Q: What does a collision-limit estimate on CCSD(T)//PBE0-D3(BJ) give for the gas-phase reaction TiCl3(OiPr) → TiCl3 + OiPr (remark: not checked against measurements)?
A: The upper bound on log10(k∞/s⁻¹) at 200 °C is -27.6, the upper bound on log10(k∞/s⁻¹) at 300 °C is -19.4 and the upper bound on log10(k∞/s⁻¹) at 400 °C is -13.7.

Task: estimate the a collision-limit estimate on r2SCAN-D4//PBE0-D3(BJ) result for the gas-phase reaction [AlCl2(OEt)]2 → 2 AlCl2(OEt) (remark: not checked against measurements).
Answer: upper bound on log10(k∞/s⁻¹) at 200 °C -11.4, upper bound on log10(k∞/s⁻¹) at 300 °C -5.7 and upper bound on log10(k∞/s⁻¹) at 400 °C -1.7

Task: estimate the a collision-limit estimate on CCSD(T)//PBE0-D3(BJ) result for the gas-phase reaction AlCl2(NMe2) → AlCl(NMe2) + Cl (remark: not checked against measurements).
Answer: upper bound on log10(k∞/s⁻¹) at 200 °C -37.0, upper bound on log10(k∞/s⁻¹) at 300 °C -27.6 and upper bound on log10(k∞/s⁻¹) at 400 °C -20.9

Q: What does a collision-limit estimate on CCSD(T)//PBE0-D3(BJ) give for the gas-phase reaction GeH3(OtBu) → GeH3 + OtBu (remark: not checked against measurements)?
A: The upper bound on log10(k∞/s⁻¹) at 200 °C is -22.5, the upper bound on log10(k∞/s⁻¹) at 300 °C is -15.4 and the upper bound on log10(k∞/s⁻¹) at 400 °C is -10.3.